rev-vdW-DF2 gives the reaction Ru(acac)2(CO)2* + O* → Ru(CH3C(O)CHC(CH2)O)(acac)(CO)2* + OH* on Ru(10-15) (acac: acetylacetonate) (remark: this method puts whole depositions too far uphill) a reaction energy at infinite separation of the adsorbed species of -1.80 eV.
ωB97M-V//r2SCAN+rVV10 predicts that the reaction C4H9S* + H* → BuSH at a full inhibitor layer of butanethiol (bound by BuSH + OH* → C4H9S* + H2O; 2.7 per nm²) on amorphous TiO2 with 4.1 OH per nm² (1.46 nm² cell) (remark: r2SCAN+rVV10 missed its lab check on layers' densities and losses; one patch of a glass that a learned potential made; the reference surface relaxed to a lower form) has a reaction energy excluding product desorption of -0.27 eV, a reaction energy ΔE, products fully separated of 0.78 eV and a by-product desorption energy of 1.04 eV.
optB88-vdW//r2SCAN+rVV10 gives the reaction O-H* + Mo(NtBu)2(NMe2)2 → O-Mo(NtBu)(NHtBu)(NMe2)2* (Mo(NtBu)2(NMe2)2 = bis(tert-butylimido)bis(dimethylamido)molybdenum) on model native oxide of W: a-WO$_{3}$, 4.1 OH nm⁻² (lateral cell area: 1.46 nm²) (remark: not checked against measurements; one patch of a glass that a learned potential made) a ΔE, separated reactants → adsorbed products of -2.08 eV.
RPBE//r2SCAN+rVV10 predicts that the reaction Br* + H* → HBr(g) (recombinative desorption) at the two atoms of the upper terrace's last dimer (Ge-Br and Ge-H) on 2×1-reconstructed Si(001) with rebonded SB steps, otherwise H-terminated (4.73 nm² slab cell) (remark: not checked against measurements) has an E$_{rxn}$ to fully separated products of 1.73 eV, a reaction energy to the adsorbed products, before desorption of 1.73 eV and a product desorption energy of 0.00 eV.
HSE06-D3(BJ)//r2SCAN+rVV10 with a ωB97M-V cluster correction gives the reaction GeH4(g) → GeH3* + H* (dissociative adsorption; GeH3 goes to the Ge atom and H to the Sn atom) at the two atoms of one dimer (bare Ge and bare Sn) on H-terminated Ge(001)-(2×1) except at the reaction site (2.56 nm² slab cell) (remark: not checked against measurements; other bonds change too; the product isn't quite the equation's) a reaction energy relative to the separated reactants of -0.13 eV.
RPBE//rev-vdW-DF2 gives the reaction AlCl3F* → AlCl3* + F* on Al-terminated Al3Ti(110) (remark: this method puts whole depositions too far uphill) a reaction energy at infinite separation of the adsorbed species of -0.15 eV.
r2SCAN+rVV10 gives the reaction H2 → H* + H* on TiN(111) terminated by a full O overlayer where the next N plane would sit, with one H per three O (lateral cell area: 0.93 nm²) (remark: not checked against measurements) a ΔE, separated reactants → adsorbed products of 1.20 eV.
rev-vdW-DF2//r2SCAN+rVV10 predicts that the etch step *NbBr4 + *Br → NbBr5(g) (the Nb is an adatom, and takes Br from the terrace) on Nb(110) with 3.3 Br per nm² on its terrace (1.23 nm² cell) (remark: not checked against measurements) has a ΔE to the separated products of 6.95 eV.
r2SCAN+rVV10 predicts that the reaction B-N + HF → B-F + H-N of one molecule with one B-N bond in amorphous sp²-bonded BN (lowest found in a search over such bonds) (remark: this method missed its lab check on reaction energies; the glass is a bond-switching model) has a reaction energy ΔE referenced to the isolated molecule and the bare glass, negative if favorable of -3.80 eV.
optB88-vdW//rev-vdW-DF2 predicts that the reaction of adsorbed NH$_{3}$ with adsorbed Br to form adsorbed NH$_{2}$ and adsorbed HBr on the Si-terminated (10$\bar{1}$2) facet of TaSi$_{2}$ (remark: not checked against measurements) has a reaction energy at infinite separation of the adsorbed species of 0.81 eV.
rev-vdW-DF2 gives the reaction TiI4* + SiI3* → TiI3* + SiI4* on Si-terminated C54-TiSi2(111) (remark: this method puts whole depositions too far uphill) a reaction energy at infinite separation of the adsorbed species of 0.63 eV.
RPBE//rev-vdW-DF2 predicts that the fragmentation of adsorbed SiHCH$_{2}$CHCH$_{2}$ into CH$_{2}$CHCH$_{2}$ and SiH adspecies on Si-terminated NiSi$_{2}$(111) (remark: not checked against measurements) has a reaction energy at infinite separation of the adsorbed species of 0.34 eV.
rev-vdW-DF2//r2SCAN+rVV10 gives the reaction [CHO2]* + HfCl4 → Cl* + [CHO2]HfCl3* at a full inhibitor layer of HCOOH (bound by HCOOH → CHO2* + ½ H2; 7.4 per nm²) on bare W(110) (1.48 nm² cell) (remark: not checked against measurements) a ΔE, separated reactants → adsorbed products of 0.51 eV.
RPBE//rev-vdW-DF2 predicts that the reaction TiI* + H* → Ti* + HI* on Si-terminated TiSi(210) (axes b < c < a) (remark: this method puts whole depositions too far uphill) has a reaction energy at infinite separation of the adsorbed species of 2.10 eV.
rev-vdW-DF2 on r2SCAN+rVV10 geometries predicts that the reaction Si-O + NH3 → Si-NH2 + H-O of one molecule with one Si-O bond in non-crystalline SiO$_{2}$ of normal mass density from a bond-switching simulation (mean value for 3 representative bonds) (remark: the same calculation in r2SCAN+rVV10 missed its lab check on reaction energies; the glass is a bond-switching model; at some sites the attacked bond doesn't fully break) has a reaction energy ΔE referenced to the isolated molecule and the bare glass, negative if favorable of 1.19 eV.
r2SCAN+rVV10 gives the etch step *MoI + *I → MoI2(g) (the Mo is an adatom, and takes I from the terrace) on Mo(110) with 3.6×10¹⁴ I/cm² on its terrace (lateral cell area of 1.12 nm²) (remark: not checked against measurements) a reaction energy with the product kept adsorbed in its lowest-energy geometry found of -0.19 eV.